compound, system, method, d_min(O_ads-Ti_surf) [angstrom]
iPrOH adsorbed on bare TiN(100), molecularly adsorbed at 0.86 per nm², rev-vdW-DF2, 2.28